adsorbate-free AlN(10-10), ordered monolayer of the phosphonic acid C11H25O4P (R-PO(OH)2 → RPO3H* + H*, R = 11-hydroxyundecyl, H* on a surface anion), grafting density 4.32 molecules/nm², 2 per simulation cell
functional: rev-vdW-DF2
remark: this kind of calculation missed its lab check; such tilts were far too large; protons moved, so the layer isn't quite the equation's product; the molecules pull a cation off the surface, and may etch it
average chain tilt angle with respect to the surface normal: 41.5 deg

clean Ta(110), ordered monolayer of the amine C8H19N (R-NH2 → RNH2*, R = octyl), grafting density 5.21 molecules/nm², 2 per simulation cell
functional: rev-vdW-DF2
remark: this kind of calculation missed its lab check; such tilts were far too large
average chain tilt angle with respect to the surface normal: 23.5 deg

bare Pt(111), ordered monolayer of the thiol C11H24OS (R-SH → RS* + ½ H2, R = 11-hydroxyundecyl), 4.28 molecules per nm², 2 per cell
functional: rev-vdW-DF2
remark: this kind of calculation missed its lab check; such tilts were far too large
average chain tilt angle with respect to the surface normal: 40.5 deg

clean Rh(111), ordered monolayer of the alkyne C8H6 (R-C≡CH → RCC* + ½ H2, R = phenyl), grafting density 4.02 molecules/nm², 2 per simulation cell
functional: rev-vdW-DF2
remark: this kind of calculation missed its lab check; such tilts were far too large
average chain tilt angle with respect to the surface normal: 21 deg

pristine m-HfO<sub>2</sub>(001), ordered monolayer of the carboxylic acid C7HF5O2 (R-COOH → RCOO* + H*, R = pentafluorophenyl, H* on a surface anion), grafting density 2.53 molecules/nm², 2 per simulation cell
functional: rev-vdW-DF2
remark: this kind of calculation missed its lab check; such tilts were far too large; includes a rearrangement of the surface
average chain tilt angle with respect to the surface normal: 28.5 deg

H–Ge(100)-2×1 (two H per dimer, one on each Ge), ordered monolayer of the alkene C8H7F9 (Ge-H* + R-CH=CH2 → Ge-CH2CH2R*, R = 1H,1H,2H,2H-perfluorohexyl), grafting density 3.13 molecules/nm², 2 per simulation cell
functional: rev-vdW-DF2
remark: this kind of calculation missed its lab check; such tilts were far too large
average chain tilt angle with respect to the surface normal: 42 deg

bare (001) face of tetragonal W<sub>2</sub>N adopting the β-Mo<sub>2</sub>N structure, ordered monolayer of the amine C18H39N (R-NH2 → RNH2*, R = octadecyl), grafting density 3.64 molecules/nm², 2 per simulation cell
functional: rev-vdW-DF2
remark: this kind of calculation missed its lab check; such tilts were far too large
average chain tilt angle with respect to the surface normal: 52 deg

uncovered (0001) surface of the hexagonal phase of La<sub>2</sub>O<sub>3</sub>, ordered monolayer of the sulfonic acid C8H18O3S (R-SO3H → RSO3* + H*, R = octyl, H* on a surface anion), grafting density 3.74 molecules/nm², 2 per simulation cell
functional: rev-vdW-DF2
remark: this kind of calculation missed its lab check; such tilts were far too large; includes a rearrangement of the surface
average chain tilt angle with respect to the surface normal: 47.5 deg

bare rutile GeO2(110), ordered monolayer of the alcohol C4H10O (R-OH → RO* + H*, R = butyl, H* on a surface anion), 3.74 molecules per nm², 2 per cell
functional: rev-vdW-DF2
remark: this kind of calculation missed its lab check; sensitive to the slab's thickness; such tilts were far too large; protons moved, so the layer isn't quite the equation's product
average chain tilt angle with respect to the surface normal: 51.5 deg

clean Au(111), ordered monolayer of the phosphonic acid C7H9O3P (R-PO(OH)2 → RPO3H* + ½ H2, R = benzyl), grafting density 4.58 molecules/nm², 2 per simulation cell
functional: rev-vdW-DF2
remark: this kind of calculation missed its lab check; such tilts were far too large; without the herringbone reconstruction
average chain tilt angle with respect to the surface normal: 22 deg

bare Ni(111), ordered monolayer of the carboxylic acid C12H25NO2 (R-COOH → RCOO* + ½ H2, R = 11-aminoundecyl), 5.5 molecules per nm², 2 per cell
functional: rev-vdW-DF2
remark: this kind of calculation missed its lab check; such tilts were far too large
average chain tilt angle with respect to the surface normal: 22 deg

pristine m-ZrO<sub>2</sub>(001), ordered monolayer of the phosphonic acid C8H19O3P (R-PO(OH)2 → RPO3H* + H*, R = octyl, H* on a surface anion), grafting density 2.48 molecules/nm², 2 per simulation cell
functional: rev-vdW-DF2
remark: this kind of calculation missed its lab check; such tilts were far too large; protons moved, so the layer isn't quite the equation's product; includes a rearrangement of the surface
average chain tilt angle with respect to the surface normal: 62.5 deg